Task: estimate the PBEsol result for Cu2Pd2Ba3 (010) [C2/m, #12] (8.7 Å thick film).
Answer: γ_surf 0.7 J/m^2

Task: estimate the HISS result for Zr2ScMg (110) [Pmm2, #25] (7.7 Å thick film) (remark: doubtful: it includes the strain energy of another functional's geometry).
Answer: γ_surf 1.5 J/m^2

Task: estimate the PET-OMat-S (machine-learned potential) result for AlNiRuNb (110) [F-43m, #216] (4.3 Å thick film).
Answer: γ_surf 1.8 J/m^2

Task: estimate the BEEF-vdW result for Al2PSb (110) [I-42d, #122] (10.3 Å thick film) (remark: doubtful: it includes the strain energy of another functional's geometry).
Answer: γ_surf 0.8 J/m^2